| Compound | Space group | Case | Method | Remark | Result |
|---|---|---|---|---|---|
| HfTi3Si4 | Pmc21 | - | DFT (PBEsol) | - | mean density of states in a window of roughly ±0.4 eV centred on E_F 0.380 states/eV per atom |
| B2 CoFe | - | Sb at the Fe position, substitution level 1/16 | DFT (PBEsol) | - | mean density of states in a window of roughly ±0.4 eV centred on E_F 0.940 states/eV per atom; spin polarization P close to the Fermi level -63.81 %; cell spin magnetic moment 67.48 μB; largest local magnetic moment (spin contribution) 2.745 μB |
| Ba₈Bi₅Se | I-4, #82 | neutral Bi-site vacancy (site 2 of 2), 28-site supercell | N12 | - | mean density of states in a window of roughly ±0.4 eV centred on E_F 0.169 states/eV per atom |
| MnFePd2Ni4 | Pmm2 | neutral Fe-on-Ni antisite (site 4 of 4), 32-atom cell | DFT (r2SCAN) | - | mean density of states in a window of roughly ±0.4 eV centred on E_F 0.541 states/eV per atom; spin polarization P close to the Fermi level -49.18 %; cell spin magnetic moment 44.32 μB; largest local magnetic moment (spin contribution) 3.777 μB |
| CaSc₂In₉ | P4/mmm, #123 | neutral native Ca interstitial, 24-site supercell | hybrid DFT (HSE06) | - | mean density of states in a window of roughly ±0.4 eV centred on E_F 0.376 states/eV per atom |
| Zr3Ti3SiAs2 | P31m | - | hybrid DFT (HSE06) | - | mean density of states in a window of roughly ±0.4 eV centred on E_F 0.344 states/eV per atom |
| AuIn₂Sn₂Sb | R-3m, #166 | - | DFT (r2SCAN) | doubtful | mean density of states in a window of roughly ±0.4 eV centred on E_F 0.477 states/eV per atom |
| NbO | Pm-3m, #221 | - | GAM | - | mean density of states in a window of roughly ±0.4 eV centred on E_F 0.406 states/eV per atom |
| FeCoPtNi₅ | P4/mmm, #123 | - | DFT (PBEsol) | - | mean density of states in a window of roughly ±0.4 eV centred on E_F 1.150 states/eV per atom; spin polarization P close to the Fermi level -53.84 %; largest local magnetic moment (spin contribution) 2.844 μB |
| Ta₃NiS₆ | P6₃22, #182 | Sn at the Ni position, substitution level 1/4 | DFT (r2SCAN) | - | mean density of states in a window of roughly ±0.4 eV centred on E_F 0.341 states/eV per atom; spin polarization P close to the Fermi level 6.23 %; cell spin magnetic moment 4.836 μB; largest local magnetic moment (spin contribution) 1.181 μB |
| ScRu₂Ge₂ | I4/mmm, #139 | neutral Ru on the Sc site, 25-site supercell | hybrid DFT (HSE06) | - | mean density of states in a window of roughly ±0.4 eV centred on E_F 0.363 states/eV per atom |
| Sc4CoZnGa2 | R-3m | - | DFT (r2SCAN) | - | mean density of states in a window of roughly ±0.4 eV centred on E_F 0.449 states/eV per atom; spin polarization P close to the Fermi level 1.25 %; largest local magnetic moment (spin contribution) 1.675 μB |
| Zr2Co | I4/mcm | - | hybrid DFT (HSE06) | - | mean density of states in a window of roughly ±0.4 eV centred on E_F 0.724 states/eV per atom |
| MnFeCu₄Ga₆ | I4/mmm, #139 | - | DFT (PBEsol) | - | mean density of states in a window of roughly ±0.4 eV centred on E_F 0.494 states/eV per atom; spin polarization P close to the Fermi level -23.29 %; largest local magnetic moment (spin contribution) 0.589 μB |
| Ti₂Pd₂Au₂InAl | P-4m2, #115 | neutral In on the Al site, 32-site supercell | DFT (PBEsol) | - | mean density of states in a window of roughly ±0.4 eV centred on E_F 0.591 states/eV per atom |
| VIr7 | Fm-3m | neutral Ir vacancy (next to 12 Ir), 32-atom cell | hybrid DFT (HSE06) | - | mean density of states in a window of roughly ±0.4 eV centred on E_F 0.578 states/eV per atom |